amorphous B47Al33Si20 oxide was studied in r2SCAN+rVV10 (remark: a learned potential made the glass), where its density equals 2.27 g/cm3.